First-principles data

Compound, System, Method, Remark, Binding energy E_b of the carbon 1s level with respect to the vacuum level of the surface without adsorbates (calibrated to one measured line) [eV]
"surface of dried amorphous SiO2, with exposed Si atoms under strain and 1.4 free OH per square nanometre", "C atom (in C4F6; bonded to F and 2 C, and to Si of the surface) of reacted hexafluorobutadiene (inserted into a surface Si-O bond), surface concentration Γ = 0.69 nm⁻²", r²SCAN ΔSCF on r²SCAN+rVV10 geometries, "its lab check passed, but had no case like this; one small patch, and a learned potential made the glass; the surface is metastable, as it has a lower form; other products may be lower", 293.31